- WC (P-6m2, no. 187), freestanding 0.65-nm-diameter nanowire oriented along the [10-10] direction, W8C8 per period, 16 atoms in total: PBEsol + non-self-consistent spin-orbit coupling on rescaled r2SCAN geometries (remark: functionals differ widely on its moments) smeared DOS at E_F (Fermi level inside the gap) 0.0142 states/(eV atom)
- the aqueous conversion of [Mn(OH)3(H2O)3] (octahedral, quintet) to [Mn(OH)3(H2O)2] (square pyramidal, quintet), balanced by liquid water: r2SCAN-D4/SMD//B3LYP-D4 with no outer waters (remark: not checked against measurements) Gibbs energy change under standard-state conditions at 25 °C -2.3 kJ/mol
- amorphous mixed oxide of indium, gallium and zinc in the atomic proportions 1:1:4, 84 O atoms, defect-free, melt-quenched sample 3: LAK on r2SCAN geometries (remark: such values missed their lab check; a learned potential made the glass) mean absolute ¹⁷O quadrupolar coupling constant C_Q over all sites 2.91 MHz, mean absolute value of C_Q (e²qQ/h) for ¹⁷O at the 21 sites bound to 3 metal centres 4.29 MHz, mean absolute value of C_Q (e²qQ/h) for ¹⁷O at the 63 sites bound to 4 metal centres 2.44 MHz
- Al(Me-amd)(CH3) adsorbed on Ru(10-15), Me-amd: N,N'-dimethylacetamidinate: RPBE//rev-vdW-DF2 (remark: the same calculation in rev-vdW-DF2 missed its lab check; some starts fell apart, so it may be short-lived) reaction energy to form it from solid aluminum and gaseous CH4, NH3 and H2 3.35 eV
- BF3 adsorbed on bare α-Al2O3(0001), coverage 0.73 per nm², intact: r2SCAN+rVV10 (remark: partly dissociated, with a bond stretched by over 18%) deformation energy of the surface 1.02 eV, E(adsorbate in adsorbed geometry) − E(relaxed free adsorbate) 2.85 eV, E_int between the deformed adsorbate and surface -5.66 eV, nonlocal dispersion component of E_ads -0.22 eV, adsorption-induced change in zero-point energy 0.03 eV, highest harmonic wavenumber of the adsorbate 1303 cm⁻¹
- wurtzite AlN with O on 12.5% of the anion sites and compensating vacancies on 4.17% of the cation sites, stress-free, Al46N42O6 cell: LDA (remark: the same calculation in r2SCAN+rVV10 missed its lab check) optical dielectric constant normal to the c-axis 4.22, electronic contribution-only relative permittivity ε_∞,33, 3 ∥ c 4.42
- amorphous mixed oxide of indium, gallium and zinc in the atomic proportions 2:1:1, O atom (neighbours Ga at 2.02 Å (which has 6 O), In at 2.14 Å (4 O), In at 2.27 Å (5 O), In at 2.32 Å (4 O); 2.91 Å from the defect) at an O vacancy (charge +1; the missing O was bonded to 4 In; nearest metals In at 1.9 Å, In at 2.3 Å, In at 2.5 Å, In at 2.7 Å and In at 3.6 Å): r²SCAN (remark: not checked against measurements; a learned potential made the glass; this form is never the stable one in HSE06) ¹⁷O isotropic hfcc -37.4 MHz, principal value of A(¹⁷O) with the smallest magnitude -28.8 MHz, intermediate-magnitude principal component of the oxygen-17 hyperfine interaction -29.1 MHz, ¹⁷O hyperfine tensor eigenvalue of greatest magnitude -54.3 MHz
- Si0.5Ge0.5(100)-(2×1), with one H on each dimer atom, after adsorbing 3.3 HF per nm², 1.23 nm² slab cell: r2SCAN+rVV10 (remark: a rebuilt layer, which a real surface needn't reach; from a provisional projection; one random arrangement of the alloy) average F–Si ICOHP of added F bonded to 1 Si -8.51 eV, avg. F-Si bond order from ICOBI, added F on 1 Si 0.67
- gaseous Ir(O)H⁺, quartet, cation of: hydridooxoiridium: PBE0-D3(BJ)//ωB97X-D3(BJ) (remark: the doublet is spin-contaminated, so the true gap may differ much) electronic spin-state splitting E_doublet − E_quartet 0.37 eV
- gas-phase reaction Zn(C2H5)(hfac) → ZnH(hfac) + C2H4, hfac: hexafluoroacetylacetonate: transition-state theory on ωB97M(2)//PBE0-D3(BJ) with Lindemann falloff (remark: the same calculation in ωB97M-V missed its lab check on main-group rates) log10(k_uni/s⁻¹) at 300 °C, 100 Pa N2 buffer gas -5.7
- Al2O3 layer on the (0001) surface of GaN, Ga atom (bonded to 1 O at 1.90 Å and 3 N at 1.94 to 1.95 Å; 0.9 Å into the GaN from the interface at the Ga face (0001) of GaN) in a stack: r2SCAN ΔSCF on HSE06 geometries (remark: atoms' shifts narrowly missed their lab check; one small model of the interface; the glass has partly ordered) Ga 2p BE shift (reference: mean peak position inside the GaN) 0.19 eV
- free-standing brookite TiO2(210) slab with 6 cation layers, Miller indices referred to a 9.2 × 5.4 × 5.1 Å cell, clean surface: PBEsol on r2SCAN+rVV10 geometries (remark: not checked against measurements) E_surf (mean of both faces) 0.81 J m⁻², magnitude of the vacuum-level step across the film 0.02 eV
- polar orthorhombic (Pca2_1) ZrO2, Gd on 6.25% of cation sites, Sc on 6.25% of cation sites, compensating O vacancies on 3.12% of O sites, zero external stress, random alloy modelled by one Zr28Gd2Sc2O62 SQS: LDA (remark: not checked against measurements; a more distorted form of the stress-free polar phase is lower) mean optical dielectric constant 5.35
- the gas-phase dissociative electron attachment e⁻ + Rh(OAc)2 → Rh(OAc) + OAc⁻: B2GP-PLYP-D3(BJ)//ωB97X-D3(BJ) (remark: not checked against measurements) thermodynamic threshold (T = 0 K) 0.80 eV
- SiC (P63mc), 4H polytype, in tension along [0001], other stresses relaxed: r²SCAN energy relative to the unstrained structure at 15% tensile strain 300.9 meV per atom, energy relative to the unstrained structure at 16.2% tensile strain 339.4 meV per atom, energy relative to the unstrained structure at 17.5% tensile strain 376.9 meV per atom
- amorphous SiO2 (4.1 OH/nm²), etch step (*O)2SiF(OH) + HF(g) + HF(g) → (*O)SiF2(OH) + *OH + HF(g) (HF breaking the Si-O back bond, with a second HF as the proton's relay), 1.45 nm² cell, Si site starting with one 1.59 Å bond to F and 1.59, 1.61 and 1.63 Å bonds to O: HSE06-D3(BJ)//r2SCAN+rVV10 (remark: r2SCAN+rVV10 missed its lab check on barriers; a better way to the gas may need less; one patch of a glass that a learned potential made; one site of one small amorphous model; the reference surface relaxed to a lower form; the surface is metastable, as it has a lower form) overall barrier including desorption (largest rise from any state to a later one) 0.98 eV
- polar orthorhombic Hf0.5Zr0.5O2 (space group 29) with cation-site La at 6.25% and compensating O vacancies on 1.56% of the O sublattice, (111) thin film under -3% epitaxial strain, equal biaxial, one Hf15Zr15La2O63 SQS supercell, single-domain, Cartesian 1 along the longest lattice vector of the polar cell, 3 along +P with fluorite as the zero of polarization: LDA (remark: not checked against measurements) d33,eff of a clamped film along the film normal -9.33 pm/V
- Y adatom on a free-standing 1H-TaS2 monolayer with a V_S2 column vacancy (top and bottom S of the same column missing): rev-vdW-DF2 (remark: not checked against measurements) through-plane migration barrier across the sheet from the landing site 2.62 eV
- HfAl (Cmcm), antisite disorder, long-range order parameter 0.75, where 1 is ordered and 0 random: PBEsol (remark: a cell changed shape, which a film might not allow) N(E_F) 0.66 states/(eV atom), per-atom energy increase over the pristine crystal 0.113 eV per atom
- bare W(100), one impact of a neutral 25 eV He atom, incident along the normal, on a line that passes 1.46 Å from W at the top and 1.59 Å from W at the top, slab at 0 K: r2SCAN molecular dynamics (remark: not checked against measurements; one trajectory, not a mean) number of the slab's bonds left broken (between the atoms that remain, after relaxing) 0.00
- reaction Ni(Me-amd)* + H* → Ni* + HMe-amd* on Si-terminated NiSi2(111), HMe-amd: N,N'-dimethylacetamidine, Me-amd: N,N'-dimethylacetamidinate: rev-vdW-DF2 (remark: this method missed its lab check) barrier height from the separately adsorbed reactants 1.63 eV
- bare C54-TiSi2(001), Al atom (in C2H6AlCl; bonded to 2 C and Cl, and to 2 Si and 2 Ti of the surface) of reacted AlMe2Cl (inserted into a surface bond), coverage 0.64 per nm²: PBEsol ΔSCF on r2SCAN+rVV10 geometries (remark: its lab check passed, but had no case like this; the thin slab distorts; the surface is metastable, as it has a lower form; its calibration, in a metal, may not carry over; other products may be lower) E_B(Al 2p3/2) (E_F = 0, calibrated to one experimental line) 73.62 eV
- Ni(CH3C(O)CHC(CH2)O) adsorbed on Ni/Si-terminated NiSi(010) (axes b < a < c): r2SCAN+rVV10//rev-vdW-DF2 (remark: the same calculation in rev-vdW-DF2 missed its lab check) reaction energy to form it from solid nickel and gaseous CH4, H2O and H2 3.70 eV
- reaction As(NH2)2(g) → As(NH2)(g) + NH2(g): r2SCAN-D4//ωB97X-D3(BJ) (remark: not checked against measurements; a ground state's spin is unsure) bond dissociation energy at 0 K 2.71 eV
- polar orthorhombic (Pca2_1) ZrO2, Y on 6.25% of cation sites, Ce on 3.12% of cation sites, compensating O vacancies on 1.56% of O sites, zero stress, single Zr29Y2CeO63 SQS, homogeneous polarization switching via the tetragonal phase: PBEsol (remark: not checked against measurements) barrier height for polarization switching 30.4 meV per formula unit, energy difference between the reversed and initial states at fixed dopant positions 21.4 meV per formula unit, P_s along c (ΔP/2) 46.1 μC/cm2
- OH-terminated m-HfO2(-111) (terminal OH: 2.3 nm⁻², bridging OH: 2.3 nm⁻²), C atom (in C4H11HfN2; bonded to 2 H, N and Hf) of the adsorbed product of the step O-Hf(NMe2)3* → O-Hf(NMe2)(NMeCH2)* + HNMe2 (earlier: Hf(NMe2)4 binds at O-H and loses NMe2 as HNMe2), coverage = 0.76/nm2: HSE06 ΔSCF on r2SCAN+rVV10 geometries (remark: its lab check passed, but had no case like this; the product may have lower forms) C 1s BE (vs. E_vac of the adsorbate-free surface, one-point calibration to experiment) 288.66 eV
- Ga-doped antipolar orthorhombic Pbca Hf0.5Zr0.5O2 with 6.25% Ga on the cation sites and 1.56% charge-compensating O vacancies on the O sites, epitaxial constraint: polar phase (111), biaxial strain +3%, orientation of lowest energy for this phase, 1 SQS, Hf15Zr15Ga2O63: r2SCAN+rVV10 O effective coordination number 3.3, mean bond length around O 2.139 Å
- H2SO4-mediated Ga–As bond scission in the GaAs model cluster Ga(OH)2(H2O)-AsH2 in water, extra explicit H2O: 3, etchant: 1 mol/L, preassociated, pathway: metal binds incoming ligand first: ωB97M-V/SMD//B3LYP-D4 (remark: this method missed its lab check; includes the metal's uptake of water; the metal may hold too few waters) ΔG of the reactant complex vs. separated reactants (25 °C) -38.0 kJ/mol, ΔG(TS1) vs. separated reactants (H transfer, 25 °C) 21.4 kJ/mol, Gibbs energy of the first intermediate relative to the separated reactants (with the bond whole and no new group other than water on the metal, 25 °C) -7.4 kJ/mol, free energy of the second transition state (formation of the Ga–O bond) relative to the isolated reactants at 25 °C -3.0 kJ/mol, G_rel of intermediate 2 after coordination of a new non-water ligand to the metal and before bond cleavage (25 °C, reference: separated reactants) -36.0 kJ/mol, Gibbs free energy of TS3 (Ga-As bond cleavage) relative to the separated reactants at 25 °C -29.0 kJ/mol
- Si(001)/Si4O5N2 system, Si dangling bond (backed by three Si, a model of the Pb1 centre) with added H near the interface, z = 1.1 Å into Si, with z = 0 at interface 2: HISS (remark: one site in one model; a lower structure may be missing; the same calculation in HSE06 missed its lab check) binding energy of H relative to a free H atom (positive if bound), charge state 0 before and after binding 3.40 eV, binding energy referenced to a single H atom in vacuum (p-type limit with E_F at the Si VBM, positive for exothermic binding) 3.18 eV, energy gained on binding a free hydrogen atom when the Fermi level lies at silicon mid-gap 3.40 eV, H detachment energy to a free atom (electron chemical potential at the Si conduction band bottom, positive if bound) 3.40 eV
- gas-phase ion-pair process e⁻ + Co(SiH3)(CO)2 → Co(CO)2⁺ + SiH3⁻ + e⁻: r2SCAN-D4//ωB97X-D3(BJ) (remark: not checked against measurements; a ground state's spin is unsure) thermodynamic threshold (T = 0 K) 7.86 eV
- otherwise H-covered Si(110), band of the Si-H stretch of SiH3 bonded to Si (one mode per cell) at the reacting site after the step SiH3Cl(g) → SiH3* + Cl* (at two bonded surface atoms (bare Si and bare Si)), 1.3 nm² cell: PBEsol (remark: not checked against measurements; the product may have lower forms) surface-normal component of the infrared intensity per cell 0.1 km/mol
- HCl-adsorbed a-InGaZnO4 (7.7 HCl/nm², initially bare surface), removal of one surface atom as InCl3(g), 1.16 nm² slab cell: HSE06//r2SCAN+rVV10 (remark: not checked against measurements; a rebuilt layer, which a real surface needn't reach; an upper bound; one patch of a glass that a learned potential made) energy of removal at the most favourable site found, using surface ligands where any are needed 1.90 eV